{"compound": "ScRhF6", "space_group": "R-3, no. 148", "method": "r²SCAN", "highest infrared-active longitudinal optical mode frequency [cm⁻¹]": 669}
{"compound": "P2Te2O9", "space_group": "Cc, no. 9", "method": "r²SCAN", "highest infrared-active longitudinal optical mode frequency [cm⁻¹]": 1138}
{"compound": "HgGa4As4S", "space_group": "R3m, no. 160", "method": "r²SCAN", "highest infrared-active longitudinal optical mode frequency [cm⁻¹]": 373}
{"compound": "LaCrWO6", "space_group": "P-31c", "method": "r2SCAN+U and HSE06", "highest infrared-active longitudinal optical mode frequency [cm⁻¹]": 743}